| compound | case | method | remark | E_seg,min (from a substitutional site in bulk CoSi2, negative if bound) [eV] |
|---|---|---|---|---|
| P substituting for Si at the Σ9 (221)[1-10] symmetric tilt grain boundary in fluorite CoSi2 | area per solute atom of 1.27 nm² | r²SCAN | not checked against measurements | -0.34 |